Simulation summary

Calculations on Sc2CoNiZn2 (space group Pmna) with PET-OMat-S (machine-learned potential) yield a transverse sound velocity vt of the polycrystalline aggregate of 2.660 km s⁻¹ and a Debye temperature from elastic constants of 359.0 K.

Calculations on BeCd₂SSe₂ (space group Cm, #8) with HSE yield a transverse sound velocity vt of the polycrystalline aggregate of 2.233 km s⁻¹ and a Debye temperature from elastic constants of 260.7 K.

Calculations on Al₂TaC₂ (space group C2/m, #12) (C2/m site ordering) with PET-OMAD-S (machine-learned potential) yield a transverse sound velocity vt of the polycrystalline aggregate of 3.188 km s⁻¹ and a Debye temperature from elastic constants of 467.2 K.

With GGA-PBEsol, we obtain for La₂Rh₄FeBi₃ (space group P4̄m2, #115) (remark: not the ground state) a transverse sound velocity vt of the polycrystalline aggregate of 1.721 km s⁻¹ and a Debye temperature from elastic constants of 208.2 K.

Calculations on FeIr₈ (space group I4/mmm, #139) with GGA-PBEsol yield a transverse sound velocity vt of the polycrystalline aggregate of 3.255 km s⁻¹ and a Debye temperature from elastic constants of 448.6 K.

Calculations on TiV2Co (space group Immm) with r²SCAN yield a transverse sound velocity vt of the polycrystalline aggregate of 3.385 km s⁻¹ and a Debye temperature from elastic constants of 479.5 K.

With PET-OMAD-S (machine-learned potential), we obtain for LiHg₂TlTe₄ (space group Ama2, #40) a transverse sound velocity vt of the polycrystalline aggregate of 1.222 km s⁻¹ and a Debye temperature from elastic constants of 126.5 K.

With GGA-PBEsol, we obtain for CoAu₂In₂ (space group P3m1, #156) a transverse sound velocity vt of the polycrystalline aggregate of 1.566 km s⁻¹ and a Debye temperature from elastic constants of 198.7 K.

With r²SCAN, we obtain for GaAlBP₃ (space group Cm, #8) (lattice fixed to that of GaAlBAs₃) a transverse sound velocity vt of the polycrystalline aggregate of 4.599 km s⁻¹ and a Debye temperature from elastic constants of 557.1 K.

Calculations on Cr₃FeCo₄ (space group P2/m, #10) with MEAM (force field) yield a transverse sound velocity vt of the polycrystalline aggregate of 2.359 km s⁻¹ and a Debye temperature from elastic constants of 353.2 K.

With r²SCAN, we obtain for Pt₃Fe₄ (space group R3, #146) a transverse sound velocity vt of the polycrystalline aggregate of 1.549 km s⁻¹ and a Debye temperature from elastic constants of 218.6 K.

Calculations on Si₃CSe₈ (space group C2, #5) with GGA-PBEsol yield a transverse sound velocity vt of the polycrystalline aggregate of 1.394 km s⁻¹ and a Debye temperature from elastic constants of 151.8 K.

With GGA-PBEsol, we obtain for Mg₆Co₂Ag (space group P3̄m1, #164) a transverse sound velocity vt of the polycrystalline aggregate of 2.615 km s⁻¹ and a Debye temperature from elastic constants of 340.7 K.

Calculations on Ni₂AuCuSn₄ (space group P3̄1m, #162) with PET-OMat-S (machine-learned potential) yield a transverse sound velocity vt of the polycrystalline aggregate of 1.918 km s⁻¹ and a Debye temperature from elastic constants of 239.3 K.

With r²SCAN, we obtain for MnFe₃Ni₁₂ (space group P4/mmm, #123) a transverse sound velocity vt of the polycrystalline aggregate of 3.524 km s⁻¹ and a Debye temperature from elastic constants of 526.4 K.

Calculations on Fe₉Al₂Zn (space group P3̄m1, #164) with GGA-PBEsol yield a transverse sound velocity vt of the polycrystalline aggregate of 2.709 km s⁻¹ and a Debye temperature from elastic constants of 401.1 K.